DFT results

At the r2SCAN with HSE06 band edges + a polaron self-interaction correction level, the Al_i defect in ZrHfO4 (Cmmm, No. 65) (remark: a lower state may be missing) shows an E_ZPL (hole capture, initial charge +2) of 4.45 eV, a lattice reorganization energy λ (h⁺ capture, initial q = +2) of 1.01 eV, a mean phonon energy ħω for hole capture at q = +2 of 71 meV, a lower bound on the Huang–Rhys factor S for hole capture in charge state +2 of 14.2, a classical barrier height Eb for nonradiative h⁺ capture at q = +2 of 2.90 eV and a PL FWHM (300 K, hole capture, initial charge +2) of 0.67 eV.

At the r2SCAN + harmonic transition-state theory level, regular O site near the interface between amorphous InGa3Zn2O8 and amorphous Al2O3 on top of it (1.2 Å into the amorphous Al2O3 from interface 1, total charge +1, reaction: O-H → H on another O, sought towards the channel's middle) (remark: one path at one site in one model; the reactants have a lower arrangement; only H's modes are counted, with one too many at the saddle; no tunnelling; not checked against measurements) shows a hydrogen-to-deuterium isotope effect on the forward reaction rate at 125 °C of 1.3 and a hydrogen-to-deuterium isotope effect on the forward reaction rate at 400 °C of 1.2.